YLi$_{3}$As$_{2}$ (P$\bar{3}$m1, trigonal)
functional: SevenNet-l3i5 (machine-learned potential)
elastic constant C44: 37.86 GPa
Poisson's ratio (Hill average): 0.236
longitudinal speed of sound in a polycrystal: 5.039 km/s
transverse speed of sound in a polycrystal: 2.962 km/s
elastic Debye temperature: 375.3 K

Al$_{2}$Ga$_{3}$P$_{4}$Sb (R3m, rhombohedral)
functional: SevenNet-0 (machine-learned potential)
elastic constant C44: 20.33 GPa
Poisson's ratio (Hill average): 0.334
Vickers hardness (empirical estimate): 3.849 GPa
longitudinal speed of sound in a polycrystal: 5.189 km/s
transverse speed of sound in a polycrystal: 2.588 km/s
elastic Debye temperature: 307.6 K

Ti4Ni5Ga (P4/mmm)
functional: PET-OMat-S (machine-learned potential)
elastic constant C44: 48.67 GPa
Poisson's ratio (Hill average): 0.398
longitudinal speed of sound in a polycrystal: 5.355 km/s
transverse speed of sound in a polycrystal: 2.205 km/s
elastic Debye temperature: 313.1 K

Au$_{4}$PtSr (P$\bar{6}$m2, hexagonal)
functional: SevenNet-l3i5 (machine-learned potential)
elastic constant C44: 31.93 GPa
Poisson's ratio (Hill average): 0.368
longitudinal speed of sound in a polycrystal: 3.243 km/s
transverse speed of sound in a polycrystal: 1.481 km/s
elastic Debye temperature: 178.9 K

NiCs$_{3}$O$_{2}$ (P4$_{2}$/mnm, tetragonal)
functional: SevenNet-0 (machine-learned potential)
elastic constant C44: 9.12 GPa
Poisson's ratio (Hill average): 0.267
longitudinal speed of sound in a polycrystal: 2.588 km/s
transverse speed of sound in a polycrystal: 1.459 km/s
elastic Debye temperature: 156.1 K

Zn$_{5}$Cd$_{3}$S$_{4}$Se$_{4}$ (P3m1, trigonal)
functional: Stillinger-Weber (force field)
elastic constant C44: 31.13 GPa
Poisson's ratio (Hill average): 0.294
longitudinal speed of sound in a polycrystal: 4.820 km/s
transverse speed of sound in a polycrystal: 2.606 km/s
elastic Debye temperature: 304.4 K

IrMgRbCl$_{6}$ (P312, trigonal)
functional: PET-MAD-S 1.6 (machine-learned potential)
elastic constant C44: 8.51 GPa
Poisson's ratio (Hill average): 0.294
longitudinal speed of sound in a polycrystal: 3.200 km/s
transverse speed of sound in a polycrystal: 1.729 km/s
elastic Debye temperature: 188.7 K

NbZrC$_{2}$ (P$\bar{3}$m1, trigonal)
functional: PET-OMat-S (machine-learned potential)
elastic constant C44: 182.4 GPa
Poisson's ratio (Hill average): 0.228
longitudinal speed of sound in a polycrystal: 8.112 km/s
transverse speed of sound in a polycrystal: 4.818 km/s
elastic Debye temperature: 690.1 K

Mg5Se4Te (I4/mmm)
functional: MACE-MPA-0 (machine-learned potential)
elastic constant C44: 37.81 GPa
Poisson's ratio (Hill average): 0.233
longitudinal speed of sound in a polycrystal: 5.006 km/s
transverse speed of sound in a polycrystal: 2.953 km/s
elastic Debye temperature: 347.4 K

V6NO (R-3)
functional: PET-OMat-S (machine-learned potential)
remark: doubtful: the cell is unstable against strain in DFT
elastic constant C44: 57.81 GPa
Poisson's ratio (Hill average): 0.206
longitudinal speed of sound in a polycrystal: 5.162 km/s
transverse speed of sound in a polycrystal: 3.142 km/s
elastic Debye temperature: 435.5 K

Zn$_{5}$Hg$_{2}$S$_{4}$Se$_{3}$ (R3m, rhombohedral)
functional: Stillinger-Weber (force field)
elastic constant C44: 26.49 GPa
Poisson's ratio (Hill average): 0.334
longitudinal speed of sound in a polycrystal: 4.416 km/s
transverse speed of sound in a polycrystal: 2.203 km/s
elastic Debye temperature: 260.5 K

Zr3Si5C8 (P3m1)
functional: PET-OMat-S (machine-learned potential)
elastic constant C44: 25.91 GPa
Poisson's ratio (Hill average): 0.338
longitudinal speed of sound in a polycrystal: 7.685 km/s
transverse speed of sound in a polycrystal: 3.800 km/s
elastic Debye temperature: 543.5 K

Br2 F1 H1 Sr2 (P-4m2, no. 115)
functional: PET-MAD-S 1.6 (machine-learned potential)
elastic constant C44: 27.76 GPa
Poisson's ratio (Hill average): 0.265
longitudinal speed of sound in a polycrystal: 3.870 km/s
transverse speed of sound in a polycrystal: 2.188 km/s
elastic Debye temperature: 259.1 K

Au$_{5}$Co (P4/mmm, tetragonal)
functional: MACE-MPA-0 (machine-learned potential)
elastic constant C44: 32.31 GPa
Poisson's ratio (Hill average): 0.413
longitudinal speed of sound in a polycrystal: 3.194 km/s
transverse speed of sound in a polycrystal: 1.228 km/s
elastic Debye temperature: 161.3 K

PuCsCO$_{5}$ (P6$_{3}$/mmc, hexagonal)
functional: MACE-MPA-0 (machine-learned potential)
elastic constant C44: 14.69 GPa
Poisson's ratio (Hill average): 0.270
longitudinal speed of sound in a polycrystal: 3.272 km/s
transverse speed of sound in a polycrystal: 1.837 km/s
elastic Debye temperature: 231.2 K

Co$_{8}$TaW$_{2}$Ti (P3m1, trigonal)
functional: EAM (force field)
elastic constant C44: 53.62 GPa
Poisson's ratio (Hill average): 0.347
longitudinal speed of sound in a polycrystal: 5.021 km/s
transverse speed of sound in a polycrystal: 2.430 km/s
elastic Debye temperature: 346.5 K

MgSc2Ni (P4/mmm)
functional: PET-OMat-S (machine-learned potential)
elastic constant C44: 45.25 GPa
Poisson's ratio (Hill average): 0.281
longitudinal speed of sound in a polycrystal: 5.357 km/s
transverse speed of sound in a polycrystal: 2.957 km/s
elastic Debye temperature: 362.8 K

InAlSe$_{3}$ (R3m, rhombohedral)
functional: PET-OMAD-S+D3(BJ) (machine-learned potential)
elastic constant C44: 7.48 GPa
Poisson's ratio (Hill average): 0.402

Hf6CSb (R-3)
functional: MACE-MPA-0 (machine-learned potential)
elastic constant C44: 48.92 GPa
Poisson's ratio (Hill average): 0.307
longitudinal speed of sound in a polycrystal: 3.988 km/s
transverse speed of sound in a polycrystal: 2.103 km/s
elastic Debye temperature: 258.6 K

Al$_{4}$Nb$_{2}$La (I4/mmm, tetragonal)
functional: MACE-MPA-0 (machine-learned potential)
elastic constant C44: 51.60 GPa
Poisson's ratio (Hill average): 0.266
longitudinal speed of sound in a polycrystal: 5.879 km/s
transverse speed of sound in a polycrystal: 3.319 km/s
elastic Debye temperature: 408.8 K

La2AlGaO6 (R-3)
functional: SevenNet-0 (machine-learned potential)
elastic constant C44: 73.21 GPa
Poisson's ratio (Hill average): 0.300
longitudinal speed of sound in a polycrystal: 6.336 km/s
transverse speed of sound in a polycrystal: 3.387 km/s
elastic Debye temperature: 496.7 K

Ni$_{2}$VZrGe$_{4}$ (P4mm, tetragonal)
functional: SevenNet-l3i5 (machine-learned potential)
elastic constant C44: 58.57 GPa
Poisson's ratio (Hill average): 0.307
longitudinal speed of sound in a polycrystal: 4.990 km/s
transverse speed of sound in a polycrystal: 2.635 km/s
elastic Debye temperature: 355.9 K

Ga$_{3}$LiCa (I$\bar{4}$m2, tetragonal)
functional: PET-MAD-S 1.6 (machine-learned potential)
elastic constant C44: 40.19 GPa
Poisson's ratio (Hill average): 0.213
longitudinal speed of sound in a polycrystal: 4.689 km/s
transverse speed of sound in a polycrystal: 2.830 km/s
elastic Debye temperature: 346.9 K

Ba$_{4}$SbAsBr$_{2}$ (I$\bar{4}$m2, tetragonal), in the Sr$_{4}$SbAsBr$_{2}$ lattice
functional: DFT (PBEsol)
elastic constant C44: 6.41 GPa
Poisson's ratio (Hill average): 0.330

Al$_{2}$NbHf$_{5}$C$_{4}$ (P3m1, trigonal)
functional: PET-OMAD-S (machine-learned potential)
elastic constant C44: 115.0 GPa
Poisson's ratio (Hill average): 0.212
longitudinal speed of sound in a polycrystal: 5.380 km/s
transverse speed of sound in a polycrystal: 3.251 km/s
elastic Debye temperature: 437.0 K

Hg$_{3}$MgS$_{2}$Se$_{2}$ (R3m, rhombohedral), in the MgCd$_{3}$S$_{2}$Se$_{2}$ lattice
functional: DFT (PBEsol)
elastic constant C44: 12.31 GPa
Poisson's ratio (Hill average): 0.390
longitudinal speed of sound in a polycrystal: 3.390 km/s
transverse speed of sound in a polycrystal: 1.439 km/s
elastic Debye temperature: 163.7 K

CaIn (Pm-3m)
functional: DFT (PBEsol)
elastic constant C44: 39.85 GPa
Poisson's ratio (Hill average): 0.268

NiPtCo$_{4}$ (P$\bar{6}$m2, hexagonal)
functional: MACE-MPA-0 (machine-learned potential)
elastic constant C44: 73.67 GPa
Poisson's ratio (Hill average): 0.300
longitudinal speed of sound in a polycrystal: 5.394 km/s
transverse speed of sound in a polycrystal: 2.885 km/s
elastic Debye temperature: 418.8 K

V$_{3}$Cr (P4/nmm, tetragonal)
functional: SevenNet-l3i5 (machine-learned potential)
elastic constant C44: 45.25 GPa
Poisson's ratio (Hill average): 0.383
longitudinal speed of sound in a polycrystal: 6.376 km/s
transverse speed of sound in a polycrystal: 2.777 km/s
elastic Debye temperature: 398.4 K

CdZnNa$_{2}$As$_{2}$ (P$\bar{4}$m2, tetragonal)
functional: PET-OMat-S (machine-learned potential)
elastic constant C44: 12.75 GPa
Poisson's ratio (Hill average): 0.300
longitudinal speed of sound in a polycrystal: 3.354 km/s
transverse speed of sound in a polycrystal: 1.792 km/s
elastic Debye temperature: 210.1 K

Ag$_{3}$Hf$_{5}$ (P4/mmm, tetragonal)
functional: PET-OMat-S (machine-learned potential)
elastic constant C44: 60.40 GPa
Poisson's ratio (Hill average): 0.315
longitudinal speed of sound in a polycrystal: 3.706 km/s
transverse speed of sound in a polycrystal: 1.925 km/s
elastic Debye temperature: 234.5 K

PdNaSb (P6$_{3}$/mmc, hexagonal)
functional: PET-OMat-S (machine-learned potential)
elastic constant C44: 16.87 GPa
Poisson's ratio (Hill average): 0.339
longitudinal speed of sound in a polycrystal: 3.739 km/s
transverse speed of sound in a polycrystal: 1.847 km/s
elastic Debye temperature: 226.1 K